{"formula": "perovskite KZnF3", "sg": "Pm-3m", "xc": "r²SCAN+D3(BJ)", "highest Gamma-point phonon wavenumber of the calculated cell [1/cm]": 543.6}
{"formula": "CuPt-ordered InAs₀.₅Sb₀.₅", "sg": "#160", "case": "neutral antisite arsenic on the indium sublattice (AsIn) (next to 1 As and 3 Sb), pure-element reservoirs, 28-atom supercell", "xc": "MACE-MPA-0 (machine-learned potential)", "E_f [eV]": 1.03}
{"formula": "YSc2Al3N6", "sg": "C2", "case": "neutral N interstitial, 36-atom cell", "xc": "DFT (PBEsol)", "remark": "doubtful: the moment doesn't fit the electron count, so bands are partly filled on this k-mesh", "net magnetic moment of the simulation cell (spin only) [μB]": 0.845, "largest local magnetic moment (spin contribution) [μB]": 0.109}
{"formula": "N₅Nb₃V₂", "sg": "#38", "case": "(010) slab, film 21.4 angstroms in thickness", "xc": "DFT (PBEsol)", "specific surface energy [J/m²]": 3.41}
{"formula": "HfTiSi2C4", "sg": "P3m1", "case": "(11-20) surface, 8.1 Å film", "xc": "DFT (PBE)", "mean NN distance [Å]": 1.907, "slab thickness d between the centres of the outermost atoms [Å]": 6.987, "minimum distance between any two atoms [Å]": 1.785}
{"formula": "fcc zinc metal", "case": "(001) slab, film 5.8 angstroms in thickness", "xc": "DFT (PBEsol)", "remark": "doubtful", "mean NN distance [Å]": 2.703, "slab thickness d between the centres of the outermost atoms [Å]": 3.865, "minimum distance between any two atoms [Å]": 2.703}
{"formula": "LaFe4Sb12", "sg": "Im-3", "case": "Ru substituting for Fe, 12.5% Ru", "xc": "MS2", "remark": "doubtful", "DOS near EF (about ±0.4 eV) [states/eV per atom]": 0.234, "spin polarization P close to the Fermi level [%]": -72.30}
{"formula": "AlCoCuTi", "sg": "#99", "case": "(110) slab, film 7.9 angstroms in thickness", "xc": "DFT (PBE)", "calculated bandgap energy [eV]": 0.00}
{"formula": "CuPt-ordered GaP₀.₅As₀.₅", "sg": "#160", "xc": "DFT (PBE)", "cell volume per atom [Å3/atom]": 22.5}
{"formula": "magnesium ditantalate", "sg": "#31", "case": "(010) slab, film 11.0 angstroms in thickness", "xc": "PET-MAD-S 1.6+D3(BJ) (machine-learned potential)", "specific surface energy [J/m²]": 1.50}
{"formula": "L21 InMnNi₂", "case": "(110) slab, film 4.3 angstroms in thickness", "xc": "DFT (PBEsol)", "remark": "doubtful: it includes the strain energy of another functional's geometry", "specific surface energy [J/m²]": 1.86}
{"formula": "rhombohedral tetracesium lead hexabromide", "xc": "DFT (PBE)", "mean clamped-ion dielectric constant": 2.973, "n_avg (long-wavelength limit, mean over directions)": 1.724, "birefringence (ne − no)": 0.014}